Simulation summary

| crystal | theory | minimum bond length from adsorbed-species oxygen to surface rhodium [Å] | minimum bond length from adsorbed-species carbon to surface rhodium [Å] | longest C-C bond length in the adsorbate [Å] | adsorbate C–O bond length [Å] |
|---|---|---|---|---|---|
| cyclic C(CH2CH3)(O)CHCHCHCH adsorbed on the Rh(211) surface | rev-vdW-DF2 | 2.04 | 2.14 | 1.54 | 1.46 |